First-principles data

Task: estimate the DFT (r2SCAN) result for a Ga atom (bonded to 4 O; 3.99 Å from the defect) at an O vacancy holding two H (charge +2; as one H on metal and a hydroxyl; the missing O was bonded to 2 In, 1 Ga and 1 Zn; nearest metals Ga at 1.7 Å, Zn at 2.0 Å, In at 2.6 Å, In at 2.9 Å and Ga at 3.1 Å) in low-density amorphous InGaZnO4 (5.53 g/cm³) (remark: such values missed their lab check; a learned potential made the glass).
Answer: ⁷¹Ga quadrupolar coupling constant C_Q -18.0 MHz and asymmetry parameter η of the electric field gradient tensor 0.80